DFT results

When rhombohedral Eu1 Pb1 Se1 Te1 (R3m) (+1.5% biaxial (0001) strain at constant perpendicular cell length) is calculated with SevenNet-0 (machine-learned potential), the energy relative to the unstrained cell is 3.823 meV/atom and the mean in-plane stress, positive in tension is 1.228 GPa.
When a sheet of ScSbSeTe2 (+2.4% biaxial strain in its plane) is calculated with PBEsol, the energy relative to the unstrained cell is 7.653 meV/atom and the mean in-plane stress, positive in tension is 1.815 N/m.
We ran CHGNet 0.3.0 (machine-learned potential) on rhombohedral Fe3 Y1 (R-3m) (+1.5% [0001] uniaxial strain) and found that its energy relative to the unstrained cell is 1.096 meV/atom and its uniaxial stress, positive in tension is 1.651 GPa.
When rhombohedral ordered Ga0.6Al0.4Sb (R3m) (+3% [11-20] uniaxial strain, lateral dimensions fixed) is calculated with MACE-MPA-0 (machine-learned potential), the energy relative to the unstrained cell is 7.278 meV/atom and the uniaxial stress, positive in tension is 2.530 GPa.
We ran SevenNet-0 (machine-learned potential) on tetragonal Co1 Cu1 Ti2 (P4/mmm) ((100) plane strained biaxially by +2%) and found that its energy relative to the unstrained cell is -0.380 meV/atom and its mean in-plane stress, positive in tension is -0.436 GPa.
When TlSbPF (R3m) (+1.5% uniaxial strain along [1-100]) is calculated with rev-vdW-DF2, the energy relative to the unstrained cell is 0.697 meV/atom and the uniaxial stress, positive in tension is 0.565 GPa.
We ran MACE-MPA-0 (machine-learned potential) on tetragonal WSi2 (I4/mmm) ((001) plane strained biaxially by -2%) and found that its energy relative to the unstrained cell is 23.65 meV/atom and its mean in-plane stress, positive in tension is -14.46 GPa.
When PtS (P42/mmc) (-2% biaxial strain in the (001) plane) is calculated with GFN1-xTB (tight binding) (remark: doubtful: it relaxed to a cell whose proportions differ from the given one's by over 8%), the energy relative to the unstrained cell is 3.911 meV/atom and the mean in-plane stress, positive in tension is -1.576 GPa.
We ran LDA on trigonal Mg1 O3 Zn2 (P3m1) ((0001) plane strained biaxially by +0.75%) and found that its energy relative to the unstrained cell is 0.802 meV/atom and its mean in-plane stress, positive in tension is 1.492 GPa.
When Ge5SiN8 (I-4) (+2% biaxial strain in the (001) plane) is calculated with PET-OMAD-S (machine-learned potential), the energy relative to the unstrained cell is 6.847 meV/atom and the mean in-plane stress, positive in tension is 5.031 GPa.
When monoclinic Bi1 Sb1 (P2/c) ((001) plane strained biaxially by -0.5%) is calculated with PBEsol, the energy relative to the unstrained cell is 0.631 meV/atom and the mean in-plane stress, positive in tension is -0.623 GPa.
We ran PET-OMat-S (machine-learned potential) on monoclinic ordered CdS0.5Se0.5 (C2/m) ((100) plane strained biaxially by -0.75%) and found that its energy relative to the unstrained cell is 0.759 meV/atom and its mean in-plane stress, positive in tension is -0.759 GPa.
We ran MACE-MPA-0+D3(BJ) (machine-learned potential) on trigonal ordered In0.5Ga0.5Se0.5Te0.5 (P-3m1) ((0001) plane strained biaxially by -1%) and found that its energy relative to the unstrained cell is 1.179 meV/atom and its mean in-plane stress, positive in tension is -0.643 GPa.
When orthorhombic Ag1 Al3 (Cmmm) (+1.6% [010] uniaxial strain, lateral dimensions fixed) is calculated with EAM (force field), the energy relative to the unstrained cell is 1.499 meV/atom and the uniaxial stress, positive in tension is 1.713 GPa.
When brownmillerite Sr2In2O5 (Ima2) (+1.6% [100] uniaxial strain, lateral dimensions fixed) is calculated with MACE-MPA-0 (machine-learned potential), the energy relative to the unstrained cell is 1.688 meV/atom and the uniaxial stress, positive in tension is 2.075 GPa.
We ran PBEsol on Ga3AlN4 (Pm) (-2.25% biaxial strain in the (001) plane) and found that its energy relative to the unstrained cell is 14.27 meV/atom and its mean in-plane stress, positive in tension is -9.165 GPa.
We ran PBEsol on CdHgTe2 (R3m) (-1.5% uniaxial strain along [1-100], other dimensions held) and found that its energy relative to the unstrained cell is 1.715 meV/atom and its uniaxial stress, positive in tension is -0.983 GPa.
We ran LDA on InAlO3 (R3c) (+2% biaxial strain in the (0001) plane, other dimensions held) and found that its energy relative to the unstrained cell is 13.21 meV/atom and its mean in-plane stress, positive in tension is 10.16 GPa.
When monoclinic As2 Te3 (C2/m) (+1.6% [100] uniaxial strain) is calculated with PET-OMat-S+D3(BJ) (machine-learned potential), the energy relative to the unstrained cell is 0.931 meV/atom and the uniaxial stress, positive in tension is 0.660 GPa.
We ran PET-OMAD-S (machine-learned potential) on Zr2TlC MAX phase ((11-20) plane strained biaxially by -3%) and found that its energy relative to the unstrained cell is 26.55 meV/atom and its mean in-plane stress, positive in tension is -8.136 GPa.
We ran MACE-MPA-0 (machine-learned potential) on monoclinic ordered Zn3Ga0.5Al1.5O6 (Cm) (+2% [001] uniaxial strain) and found that its energy relative to the unstrained cell is 1.636 meV/atom and its uniaxial stress, positive in tension is 2.362 GPa.
When rhombohedral As1 Li2 O12 Sb1 Sr6 (R-3) (+1.6% biaxial (11-20) strain at constant perpendicular cell length) is calculated with PET-OMat-S (machine-learned potential), the energy relative to the unstrained cell is 4.603 meV/atom and the mean in-plane stress, positive in tension is 3.131 GPa.
We ran PBE on Si4GeC3 (P-43m) (+0.5% uniaxial strain along [111]) and found that its energy relative to the unstrained cell is 0.225 meV/atom and its uniaxial stress, positive in tension is 1.477 GPa.
We ran CHGNet 0.3.0 (machine-learned potential) on rhombohedral Ga1 In1 O3 (R-3) ((0001) plane strained biaxially by +1%) and found that its energy relative to the unstrained cell is 1.839 meV/atom and its mean in-plane stress, positive in tension is 2.645 GPa.
We ran MACE-MPA-0 (machine-learned potential) on orthorhombic ordered Zn0.5Hg0.5S0.5Se0.5 (Pmm2) (+3% biaxial (001) strain at constant perpendicular cell length) and found that its energy relative to the unstrained cell is 13.75 meV/atom and its mean in-plane stress, positive in tension is 2.721 GPa.
We ran Tersoff (force field) on trigonal C1 Si2 (P-3m1) (+0.75% [11-20] uniaxial strain) and found that its energy relative to the unstrained cell is 0.660 meV/atom and its uniaxial stress, positive in tension is 2.217 GPa.
When α-AlH3 ((0001) plane strained biaxially by -1.6%) is calculated with PBE, the energy relative to the unstrained cell is 0.689 meV/atom and the mean in-plane stress, positive in tension is -0.860 GPa.
We ran Stillinger-Weber (force field) on Ga1 N1 (-2% [1-100] uniaxial strain) and found that its energy relative to the unstrained cell is 4.035 meV/atom and its uniaxial stress, positive in tension is -5.580 GPa.
When Mo2GaC MAX phase (-2.4% [1-100] uniaxial strain, lateral dimensions fixed) is calculated with PET-OMat-S (machine-learned potential), the energy relative to the unstrained cell is 6.993 meV/atom and the uniaxial stress, positive in tension is -7.231 GPa.
When InAl5Sb6 (C222) (+1.2% uniaxial strain along [100]) is calculated with PET-OMat-S (machine-learned potential), the energy relative to the unstrained cell is 0.649 meV/atom and the uniaxial stress, positive in tension is 0.572 GPa.
When orthorhombic La1 Nb1 O6 Pb2 (Pmm2) (-3% [001] uniaxial strain, lateral dimensions fixed) is calculated with PBE, the energy relative to the unstrained cell is 2.442 meV/atom and the uniaxial stress, positive in tension is -1.453 GPa.
When YLuRu6C4 (P6/mmm) (+2.25% biaxial strain in the (0001) plane, other dimensions held) is calculated with SevenNet-l3i5 (machine-learned potential), the energy relative to the unstrained cell is 22.78 meV/atom and the mean in-plane stress, positive in tension is 12.26 GPa.